Simulation summary

| Compound | Symmetry | Functional | Result |
|---|---|---|---|
| GaSCl | Pnma, no. 62 | r²SCAN+rVV10 | density 3.16 g cm⁻³; energy relative to competing phases 30 meV atom⁻¹; cohesive energy (E_coh) 3.53 eV/atom |
| Li₂CuNbS₄ | P3₁, no. 144 | r²SCAN with independent particles and HSE06's gap | ion-clamped dielectric constant within the independent-particle approximation (IPA) 4.50; Abbe number 12.1; spread of the absorption onset energy E_onset between polarisations 0.01 eV; theoretical maximum solar cell efficiency for a film 500 nm thick 2.7 %; abs. coeff. (589 nm) 0.00 per μm |